Computed values

Compound & Space group & Case & Theory & Remark & Result & expt. \\
\hline
InAlGa2O6 & R3 & - & PBEsol & doubtful & direction-averaged hole mass mh (harmonic mean) 1.583 m_e & - \\
tetragonal HfH2 & - & neutral N in an interstitial position (N_i), 24-atom supercell & PBE & - & density of states N(E) averaged over approximately EF ± 0.4 eV 0.260 states/eV per atom & - \\
Fe2CoNi & Pmmm & - & MACE-MPA-0 (machine-learned potential) & - & isotropic shear modulus μ (Hill approximation) 50.44 GPa; polycrystalline Young's modulus (Hill) 135.8 GPa; ν (Hill average) 0.346; aggregate compressional wave velocity VP 5.082 km/s; polycrystalline transverse sound velocity 2.466 km/s; Debye temperature from elastic constants 365.8 K & - \\
SnGeSi & P3m1 & Sn-site Ga (GaSn) (next to 3 Ge and 1 Si), 25% Ga-doped & PBEsol & - & density of states N(E) averaged over approximately EF ± 0.4 eV 0.184 states/eV per atom & - \\
3R-MoS2 & R3m & sheet, 3 layers & HSE06 & doubtful & electron affinity (EA) 4.28 eV & MoS2 (P63/mmc): electron affinity = 4 eV \\
α-cristobalite SiO2 & P43212 & (100) surface, 5.0 Å film & PBEsol & - & computed energy gap 5.70 eV & bulk SiO2 (quartz, P3121): band gap = 9.0 eV (approximate) \\
corundum-type Ga2O3 & - & - & PBEsol & - & direction-averaged hole mass mh (harmonic mean) 1.415 m_e & - \\
HfIrSi2 & Pmn2_1 & - & PBE & - & a-axis lattice constant 4.039 Å; b-axis lattice constant 5.773 Å; unit-cell parameter c 5.280 Å; ρ_calc 11.51 g/cm^3; average nearest-neighbor distance 2.551 Å; shortest interatomic distance d_min 2.472 Å & - \\
VSe & - & (11-20)-oriented slab, thickness ≈ 7 Å, P substituted for the outermost Se & PBEsol & - & density of states N(E) averaged over approximately EF ± 0.4 eV 1.103 states/eV per atom; spin polarization near the Fermi level 49.38 %; largest single-site spin moment (m_max) 1.379 μ_B & - \\
B2 CoFe & - & - & PBE & - & a-axis lattice constant 2.845 Å; ρ_calc 8.275 g/cm^3; average nearest-neighbor distance 2.464 Å; shortest interatomic distance d_min 2.464 Å & a = 2.86 Å (wairauite), density = 8.23 g/cm³ (wairauite, calculated from X-ray cell) \\
(111)-oriented PdAl2 surface & Fm-3m & slab thickness = 6.9 Å & LDA (VWN) & - & density of states N(E) averaged over approximately EF ± 0.2 eV 0.458 states/eV per atom & - \\
(110)-oriented TiWRh2 surface & P4/mmm & slab thickness = 5.9 Å & rev-vdW-DF2 & - & work function 4.62 eV & - \\
scheelite-type PbMoO4 & - & - & PBE & - & me* 1.01 m_e & - \\
In4GaSb2As3 & Cm & - & LDA & - & formation energy -0.16 eV atom⁻¹ & - \\
Zr6GaTe2 & P-62m & - & PBEsol & - & cell volume per atom 21.2 Å³/atom & - \\
ordered Sn0.125Ge0.75Si0.125 & P3m1 & neutral Ge vacancy (VGe) (site 2 of 6), supercell size: 32 atoms, reference: pure elements & PBEsol & doubtful & ΔEf 2.15 eV & - \\